Crystal & Symmetry & Case & Functional & Remark & Result \\
\hline
amorphous Ga-Zn oxide (Ga:Zn = 1:5) & - & Zn atom (neighbours O at 1.92, 1.95 and 1.96 Å; nearest metal Zn at 2.53 Å; 2.18 Å from the defect) with the most spin in its sphere at an O vacancy (charge +1; the missing O was bonded to 5 Zn; nearest metals Zn at 2.2 Å, Zn at 2.2 Å, Zn at 2.3 Å, Zn at 2.4 Å and Zn at 2.7 Å) & HSE06 on r2SCAN geometries & not checked against measurements; a learned potential made the glass; it may ionize in a larger cell; the isotropic part lacks core polarization; this form is never the stable one in HSE06 & ⁶⁷Zn Fermi contact coupling constant 254 MHz; smallest-magnitude principal value of the ⁶⁷Zn hyperfine tensor 242 MHz; zinc-67 principal hyperfine parameter A of intermediate magnitude 246 MHz; ⁶⁷Zn hyperfine principal value (largest in magnitude) 273 MHz \\
B + Ba system (two neutral atoms in free space) & - & lowest state found, V(r)/(Z_1Z_2e²/4πε_0r) & scalar-relativistic r2SCAN & not checked against measurements & screening function at r = 1.6 Å 0.00158; screening function at r = 1.8 Å 0.000337; screening function at r = 2 Å -0.000416; screening function at r = 2.2 Å -0.000985 \\
Ca + Xe system (two neutral atoms in free space) & - & lowest state found, V(r)/(Z_1Z_2e²/4πε_0r) & scalar-relativistic r2SCAN & not checked against measurements & screening function at r = 1.2 Å 0.00739; screening function at r = 1.3 Å 0.00574; screening function at r = 1.4 Å 0.00451; screening function at r = 1.5 Å 0.00355; screening function at r = 1.6 Å 0.00275; screening function at r = 1.8 Å 0.00165 \\
monoclinic ZrO$_2$ (P21/c) with compensating vacancies on 3.12% of the O sites and 12.5 cat.% La successively filling adjacent cation planes perpendicular to the b axis of the polar phase & - & fully relaxed Zr$_{28}$La$_4$O$_{62}$ supercell & r2SCAN+rVV10 & - & cell angle beta 97.3 deg; volume per cation 36.25 Å3 \\
an interstitial O2 molecule in amorphous Ga2O3 & - & at a site beside a void where it rests at charge 0 as a triplet O2 molecule, with O bonded to no metal, and O bonded to no metal & HISS & a learned potential made the glass; not checked against measurements, and a related check on crystals missed; one site in one model & effective correlation energy U_eff 0.48 eV \\
Co at the Σ5 (310)[001] symmetric tilt grain boundary of Rh (fcc) & - & replacing Rh, 4.38 solute atoms per nm² & LDA & the solute changed the boundary's structure & μ(Co solute) 1.50 μ_B \\
bare monoclinic HfO2(001) & - & ordered monolayer of the thiol C11H24S (R-SH → RS* + H*, R = undecyl, H* on a surface anion), 3.79 molecules per nm², 1 per cell & BEEF-vdW on rev-vdW-DF2 geometries & not checked against measurements & energy of reaction per attached molecule starting from the unfunctionalised substrate and the gas (negative if downhill) -1.60 eV \\
AlN (wurtzite), In content 33.3% of cation sites & - & (0001) film, +1% biaxial strain, Al$_{32}$In$_{16}$N$_{48}$ SQS cell, homogeneous polarization switching via the h-BN-like structure & r2SCAN & the same calculation in r2SCAN+rVV10 missed its lab check; real films switch at far lower fields & ideal coercive field from the steepest point of the switching energy profile, forward 37.0 MV/cm; E$_c$,int from the path's maximum slope, backward direction 37.5 MV/cm \\
near-interface oxygen vacancy in a-Al$_2$O$_3$/a-InGaZn$_4$O$_7$ & - & 0.2 Å from interface 1 in a-Al$_2$O$_3$, coordinated by 1 Al, 1 Ga and 2 Zn & HSE06 & one site in one model & net magnetic moment (spin only) in charge state 0 0.00 μ_B; nearest Zn–Zn spacing across the vacancy for q = 0 2.60 Å \\
rock salt AlN with compensating vacancies on 2.08% of the cation sites and compensating vacancies on 2.08% of the N sites & - & fully relaxed Al$_{47}$N$_{47}$ supercell & HSE06 on r2SCAN+rVV10 geometries & not checked against measurements & valence-band maximum relative to that of the wurtzite phase, aligned at the anions -0.39 eV; CBO with respect to the wurtzite phase (anion-aligned, positive if higher than in wurtzite) -0.34 eV \\
SiO$_2$/Si(110) & - & O atom (bonded to 2 Si at 1.62 to 1.64 Å with an angle of 135°; 3.3 Å from the defect's centre; 0.5 Å into the amorphous SiO2 from the interface) at a Si dangling bond (backed by three Si, a centre of the Pb family) (charge +1; 1.3 Å into the Si from the interface) in a stack & HSE06 & one small model of the interface & q$_{IAO}$(O) in the ground state -0.89 e \\
elementary step CH$_2$CCH* → CH$_2$CC* + H* on β-Mo$_2$N(001) (Mo/N termination) & - & - & RPBE//rev-vdW-DF2 & the program warned about an electronic state & intrinsic activation energy of the surface step, from the adsorbed reactant 0.28 eV \\
a-In–Ga–Zn–O with cation ratio In:Ga:Zn = 5:1:6 & - & In atom (bonded to 5 O; 3.78 Å from the defect) at interstitial H (charge +1; as a hydroxyl; nearest metals Zn at 2.3 Å, Zn at 2.5 Å, In at 2.5 Å, In at 2.7 Å and In at 2.9 Å) & LAK on r2SCAN geometries & such values missed their lab check, which had only other elements; a learned potential made the glass & ¹¹⁵In C_Q -216 MHz \\
gaseous Hf(EtCp)(NMe2)⁻ & - & doublet, anion of: (dimethylamido)(ethylcyclopentadienyl)hafnium & ωB97X-D3(BJ) & - & shortest Hf–C bond length (central atom to ligand) 2.469 Å; longest center-to-ligand Hf–C distance 2.619 Å; Hf–N interatomic distance 2.093 Å; EtCp-Hf-N angle 173 degrees \\
reaction H$_3$PO$_4$ + Si(OH)$_3$(OB(OH)$_2$) → P(O)(OH)$_2$(OB(OH)$_2$) + Si(OH)$_4$ in water & - & 1 M in pure H2O, no dissociation, no explicit solvent waters & r2SCAN-D4/SMD//B3LYP-D4 & checked against only a few measurements & free energy of reaction ΔG$_r$ (T = 25 °C) 7.4 kJ mol⁻¹ \\
Cl$_2$ adsorbate on a fluorinated α-Al$_2$O$_3$(0001) slab, 15.3 bridging F atoms/nm² & - & adsorbed without dissociation, 0.73/nm² & r2SCAN+rVV10 & - & minimum non-bonding separation of adsorbate Cl from surface F 3.21 Å; largest adsorption-induced change in Cl-Cl bond length 0.001 Å \\
dissociative electron attachment to gas-phase WOI$_2$ yielding O⁻ and WI$_2$ & - & - & ωB97M-V//ωB97X-D3(BJ) & not checked against measurements & 0 K thermochemical threshold energy 6.07 eV \\
an isolated pair of neutral Ru and Rh atoms & - & lowest electronic state found, head-on collision, by centre-of-mass energy & scalar-relativistic Hartree-Fock & not checked against measurements & r$_{min}$ at 3000 eV 0.4913 Å \\
bare Mo(110) & - & reaction Hf(NMe2)4 → C8H23HfN4* + H* (by C-H scission; Hf(NMe2)4 = tetrakis(dimethylamido)hafnium), 1.12 nm² cell & r2SCAN+rVV10 & not checked against measurements & final-state energy with products adsorbed, relative to reactants at infinite separation -4.46 eV \\
the aqueous cleavage of the Si-Si bond of Si(SiH3)(OH)2-SiH3 (a cluster model of silicon) by HF with H3O⁺ & - & 3 further explicit waters, etchant at 1 mol/L, its parts already together, associative path & PBE0-D3(BJ)/SMD//B3LYP-D4 & this method missed its lab check; the change with temperature is unreliable & log10 k (Eyring, per bond, k in s⁻¹, 80 °C, 1 M preassociated etchant) -2.8 \\
T-phase (P42/nmc) ZrO$_2$ (110) film with 6 layers of metal ions and vacuum on both sides & - & clean surfaces, (2×1) surface unit cell, relaxed under symmetry constraints, indices of the 3.6 × 3.6 × 5.2 Å bulk cell & LDA on r2SCAN+rVV10 geometries & not checked against measurements & polymorph energy of the bulk from which the slab was cut, measured from the monoclinic (P21/c) bulk 54.7 meV per cation \\
bare Ru(0001) surface & - & reaction Hf(NMe2)4 → C8H23HfN4* + H* (by C-H scission; Hf(NMe2)4 = tetrakis(dimethylamido)hafnium) at a full inhibitor layer of CF3COOH (bound by CF3COOH → C2O2F3* + ½ H2; 6.3 per nm²), less one molecule per cell,, 1.57 nm² periodic slab, gas held at 10 Pa & transition-state theory on rev-vdW-DF2//r2SCAN+rVV10 & not checked against measurements; with estimated vibrations & log10 of the rate constant of the reverse reaction in s⁻¹ at 250 °C 0.8; log10 γ (γ = reaction probability per collision) at 250 °C -15.7 \\
Si substituting for Hf in amorphous HfO$_2$ sandwiched between Ru(0001) electrodes & - & 3.0 Å from the outermost atomic plane of the electrode at interface 1, coordinated by 5 O and 3 Ru, 10.5×10¹³ cm⁻² & LAK & one site in one model; includes another atom's leaving its site & Bader electrons gained by the electrode from the defect -0.17; net atomic charge of Si from Bader analysis 3.34 e \\
gaseous SiMe(SH) & - & name: methyl(sulfanyl)silicon & ωB97X-D3(BJ) & - & Hirshfeld charge of the silicon atom 0.17 e; Hirshfeld fragment charge of the CH3 ligand -0.10 e; Hirshfeld partial charge of the hydrosulfido ligand -0.07 e \\
one Ru interstitial in carbon-doped oxide (SiCOH) with a methyl-to-Si ratio of 1/3 & - & averaged over the lowest-energy site in each cell & HSE06 on r2SCAN geometries & not checked against measurements; the glass is a bond-switching model & E(2+/+) - E$_{VBM}$ 1.83 eV; E(+/0) - E$_{VBM}$ 3.48 eV; E(0/-) - E$_{VBM}$ 5.73 eV \\
gaseous BBr2(SH) & - & name: dibromo(sulfanyl)borane & PBE0-D3(BJ)//ωB97X-D3(BJ) & not checked against measurements & vertical ionization energy 10.17 eV; adiabatic ionization energy 9.88 eV; adiabatic electron affinity 0.61 eV; vertical electron detachment energy of the anion 1.94 eV \\
gas-phase dissociative ionization e⁻ + Ti(NMe2) → Ti + NMe2⁺ + 2 e⁻ & - & - & PBE0-D3(BJ)//ωB97X-D3(BJ) & not checked against measurements; a ground state's spin is unsure; the ion is taken intact, though it has a lower isomer & 0 K thermochemical threshold energy 11.79 eV \\
Si(100)-2×1 fully terminated by H–Si–Si–H dimers & - & reaction Si-H* + AlMe2Cl → Si-AlMeCl* + CH4 (ligand exchange on a hydrogen-ended surface), calculated in a cell of 1.18 square nanometers & HSE06-D3(BJ)//r2SCAN+rVV10 with a CCSD(T) cluster correction & not checked against measurements & energy barrier relative to the adsorbed reactants 1.42 eV; E(TS) − E(separated reactants) 0.78 eV; reverse barrier from the adsorbed products 1.66 eV; effective barrier with desorption included (largest climb from any state to a later one along the reaction path) 1.42 eV \\
tetragonal (P42/nmc) ZrO$_2$:Mg with Mg at a cation-site fraction of 3.12% and compensating V_O at an O-site fraction of 1.56% & - & fully relaxed, single Zr$_{31}$MgO$_{63}$ SQS & r2SCAN & not checked against measurements & shortest pseudocubic lattice parameter 5.092 Å; intermediate edge length of the pseudocubic cell 5.092 Å; largest pseudocubic lattice parameter 5.209 Å \\
gaseous tetrakis(diethylamido)zirconium (Zr(NEt2)4) & - & Zr atom (bonded to 4 N), in the isolated-molecule limit & HSE06 ΔSCF on r2SCAN+rVV10 geometries & its lab check passed, but lacked some of these elements; less sure for a transition metal in a compound & ΔE$_B$(Zr 3d5/2) relative to Zr bound to 4 Cl in ZrCl$_4$(g) -4.26 eV \\
orthorhombic Ni$_4$Hf$_3$Ge$_4$ & Immm, no. 71 & r2SCAN-optimized geometry with lattice parameters a < b < c & HSE06 & - & average carrier speed at the Fermi level 4.60 ×10⁵ m/s \\
MnP-type NiSi & Pnma & interstitial C, in the lowest form on its migration path & PBEsol & a rival form or path lies close; not checked against measurements & V$_{rel}$ 9.2 Å3 \\